Simulation summary

r2SCAN run on beta-Si3N4, interstitial N, net magnetization 1 μB (q = -2), 0 μB (q = -3), metastable geometry for q = -3 (remark: one charge is never the lowest (negative U); such values missed their lab check) finished: reorganisation energy λ for q = -2, starting at the q = -3 equilibrium geometry = 1.42 eV, reorganisation energy λ for q = -3, starting at the q = -2 equilibrium geometry = 2.10 eV
HSE06 run on 4H-SiC (P63mc), interstitial B, net spin 0 μB at charge +3 and 1 μB at charge +2, in a metastable form at charge +3 (remark: such values missed their lab check) finished: reorganisation energy λ for q = +3, starting at the q = +2 equilibrium geometry = 0.52 eV, Huang-Rhys parameter for charge state +3, from the relaxed geometry of charge state +2 = 6.5, ħΩ (charge +3, +3/+2 configuration coordinate) = 75 meV, reorganisation energy λ for q = +2, starting at the q = +3 equilibrium geometry = 0.48 eV, Huang-Rhys parameter for charge state +2, from the relaxed geometry of charge state +3 = 6.1, ħΩ (charge +2, +3/+2 configuration coordinate) = 73 meV
HISS run on diamond cubic Si (Fd-3m), Al on Si's site next to a vacancy of Si, net spin 1 μB at charge 0 and 2 μB at charge -1 (remark: the spin is unsure; such values missed their lab check) finished: reorganisation energy λ for q = 0, starting at the q = -1 equilibrium geometry = 0.18 eV, Huang-Rhys parameter for charge state 0, from the relaxed geometry of charge state -1 = 14, ħΩ (charge 0, 0/-1 configuration coordinate) = 13 meV, reorganisation energy λ for q = -1, starting at the q = 0 equilibrium geometry = 0.21 eV, Huang-Rhys parameter for charge state -1, from the relaxed geometry of charge state 0 = 17, ħΩ (charge -1, 0/-1 configuration coordinate) = 12 meV
DD-r²SCAN run on monoclinic InGaZnO4 (P2/m, monoclinic), substitutional Ag on the Ga site, ordered cations, spin moment of 1 μB in the +1 charge state and 0 μB in the 0 charge state (remark: such values missed their lab check) finished: reorganisation energy λ for q = +1, starting at the q = 0 equilibrium geometry = 0.87 eV, Huang-Rhys parameter for charge state +1, from the relaxed geometry of charge state 0 = 39, ħΩ (charge +1, +1/0 configuration coordinate) = 17 meV, reorganisation energy λ for q = 0, starting at the q = +1 equilibrium geometry = 1.16 eV, Huang-Rhys parameter for charge state 0, from the relaxed geometry of charge state +1 = 44, ħΩ (charge 0, +1/0 configuration coordinate) = 22 meV
HSE06 run on monoclinic HfO2 (P21/c, monoclinic), substitutional vanadium on the Hf site, spin-polarized, total moment 1 μB at charge state 0 and 2 μB at charge state -1 (remark: such values missed their lab check) finished: reorganisation energy λ for q = 0, starting at the q = -1 equilibrium geometry = 1.06 eV, Huang-Rhys parameter for charge state 0, from the relaxed geometry of charge state -1 = 22, ħΩ (charge 0, 0/-1 configuration coordinate) = 42 meV, reorganisation energy λ for q = -1, starting at the q = 0 equilibrium geometry = 1.20 eV, Huang-Rhys parameter for charge state -1, from the relaxed geometry of charge state 0 = 26, ħΩ (charge -1, 0/-1 configuration coordinate) = 41 meV
r2SCAN run on α-quartz SiO2 (P3221, trigonal), substitutional S on the O site, spin-polarized, total moment 0 μB at charge state +2 and 1 μB at charge state +1 (remark: it has rearranged away from the named sites; the same atoms are lower as another defect; one charge would lose its carrier to a band; such values missed their lab check) finished: reorganisation energy λ for q = +1, starting at the q = +2 equilibrium geometry = 3.47 eV
HSE06 run on GaN, substitutional Sc on the Ga site adjacent to a Ga vacancy defect, spin-polarized, total moment 3 μB at charge state 0 and 2 μB at charge state -1 (remark: the spin is unsure; such values missed their lab check) finished: reorganisation energy λ for q = 0, starting at the q = -1 equilibrium geometry = 0.51 eV, Huang-Rhys parameter for charge state 0, from the relaxed geometry of charge state -1 = 13, ħΩ (charge 0, 0/-1 configuration coordinate) = 32 meV, reorganisation energy λ for q = -1, starting at the q = 0 equilibrium geometry = 0.54 eV, Huang-Rhys parameter for charge state -1, from the relaxed geometry of charge state 0 = 13, ħΩ (charge -1, 0/-1 configuration coordinate) = 34 meV
HSE06 run on AlN, substitutional Ge on the Al site, spin-polarized, total moment 0 μB at charge state +1 and 1 μB at charge state 0 (remark: one charge is never the lowest (negative U); from an extrapolated curve; such values missed their lab check) finished: reorganisation energy λ for q = 0, starting at the q = +1 equilibrium geometry = 1.19 eV, Huang-Rhys parameter for charge state 0, from the relaxed geometry of charge state +1 = 25
r2SCAN run on cubic diamond (C), Hg on a lattice site, spin-polarized, total moment 1 μB at charge state -1 and 0 μB at charge state -2 (remark: such values missed their lab check) finished: reorganisation energy λ for q = -1, starting at the q = -2 equilibrium geometry = 0.10 eV, Huang-Rhys parameter for charge state -1, from the relaxed geometry of charge state -2 = 2.9, ħΩ (charge -1, -1/-2 configuration coordinate) = 36 meV, reorganisation energy λ for q = -2, starting at the q = -1 equilibrium geometry = 0.11 eV, Huang-Rhys parameter for charge state -2, from the relaxed geometry of charge state -1 = 3.0, ħΩ (charge -2, -1/-2 configuration coordinate) = 36 meV
r2SCAN run on zincblende SiGe (F-43m, cubic), substitutional Ta on the Si site, atomically ordered alloy, net magnetization 1 μB/cell (q = 0), 2 μB/cell (q = -1) (remark: such values missed their lab check) finished: reorganisation energy λ for q = 0, starting at the q = -1 equilibrium geometry = 0.03 eV, Huang-Rhys parameter for charge state 0, from the relaxed geometry of charge state -1 = 1.5, ħΩ (charge 0, 0/-1 configuration coordinate) = 19 meV, reorganisation energy λ for q = -1, starting at the q = 0 equilibrium geometry = 0.03 eV, Huang-Rhys parameter for charge state -1, from the relaxed geometry of charge state 0 = 1.5, ħΩ (charge -1, 0/-1 configuration coordinate) = 19 meV
r2SCAN run on alpha-Al2O3 (R-3c), interstitial Ir, net spin 1 μB at charge +2 and 0 μB at charge +1 (remark: such values missed their lab check) finished: reorganisation energy λ for q = +2, starting at the q = +1 equilibrium geometry = 1.88 eV, Huang-Rhys parameter for charge state +2, from the relaxed geometry of charge state +1 = 65, ħΩ (charge +2, +2/+1 configuration coordinate) = 24 meV, reorganisation energy λ for q = +1, starting at the q = +2 equilibrium geometry = 1.91 eV, Huang-Rhys parameter for charge state +1, from the relaxed geometry of charge state +2 = 58, ħΩ (charge +1, +2/+1 configuration coordinate) = 28 meV